Computed values

## IrRhFeV (I-4m2, No. 119)
r2SCAN meta-GGA results
Fe–Rh nearest-neighbor distance: 2.63 Å
V–Ir nearest-neighbor distance: 2.63 Å
V–Rh nearest-neighbor distance: 2.63 Å

## HgCs2SiTe4 (I-42m, No. 121)
r2SCAN+rVV10 results
Si–Te nearest-neighbor distance: 2.55 Å
Hg–Te nearest-neighbor distance: 2.88 Å
closest Cs–Cs contact distance: 3.69 Å

## Cr2RhTe6 (P-31m)
r2SCAN+rVV10 results
Rh–Te nearest-neighbor distance: 2.66 Å
Cr–Te nearest-neighbor distance: 2.70 Å

## CuThI (P-3m1)
r2SCAN+rVV10 results
closest Cu–Cu contact distance: 2.44 Å
Cu–Th nearest-neighbor distance: 2.97 Å
Th–I nearest-neighbor distance: 3.35 Å

## CsZnAsTe3 (P21/m)
r2SCAN+rVV10 results
Zn–Te nearest-neighbor distance: 2.64 Å
As–Te nearest-neighbor distance: 2.65 Å
Cs–Te nearest-neighbor distance: 3.82 Å

## Cu3PbRb4F12 (Im-3m, No. 229)
r2SCAN+U results
Cu–F nearest-neighbor distance: 1.89 Å
Pb–F nearest-neighbor distance: 2.37 Å
Rb–F nearest-neighbor distance: 3.01 Å

## C16H17NSi (P21/m, No. 11)
r2SCAN+rVV10 results
H–C nearest-neighbor distance: 1.08 Å
N–C nearest-neighbor distance: 1.32 Å
closest C–C contact distance: 1.36 Å
Si–C nearest-neighbor distance: 1.88 Å

## TaTi3 (Pmm2, No. 25)
r2SCAN meta-GGA results
Ti–Ta nearest-neighbor distance: 2.77 Å
closest Ti–Ti contact distance: 2.78 Å

## SmNaCs2Br6 (Fm-3m, No. 225)
r2SCAN+rVV10 results
Sm–Br nearest-neighbor distance: 2.82 Å
Na–Br nearest-neighbor distance: 2.83 Å
Cs–Br nearest-neighbor distance: 4.00 Å

## PbAg2Cl6 (C2/c, No. 15)
r2SCAN+rVV10 results
Ag–Cl nearest-neighbor distance: 2.38 Å
Pb–Cl nearest-neighbor distance: 2.75 Å

## Ba2Pd6As3 (P-62m)
r2SCAN meta-GGA results
Pd–As nearest-neighbor distance: 2.50 Å
Ba–Pd nearest-neighbor distance: 3.17 Å

## Pu2Ba3O7 (C2/m, No. 12)
r2SCAN+U results
Pu–O nearest-neighbor distance: 2.21 Å
Ba–O nearest-neighbor distance: 2.53 Å

## Hf2Sc2O7 (C2/m, No. 12)
r2SCAN meta-GGA results
Hf–O nearest-neighbor distance: 1.90 Å
Sc–O nearest-neighbor distance: 2.04 Å

## Mn3Rb2Se4 (Ibam, No. 72)
r2SCAN+rVV10 results
Mn–Se nearest-neighbor distance: 2.52 Å
Rb–Se nearest-neighbor distance: 3.54 Å

## FeNaKBr4 (P21, No. 4)
r2SCAN+U+rVV10 results
Fe–Br nearest-neighbor distance: 2.44 Å
Na–Br nearest-neighbor distance: 3.02 Å
K–Br nearest-neighbor distance: 3.24 Å

## AuNiLa (C2/m, No. 12)
r2SCAN meta-GGA results
closest Ni–Ni contact distance: 2.30 Å
Ni–Au nearest-neighbor distance: 2.55 Å
La–Ni nearest-neighbor distance: 3.10 Å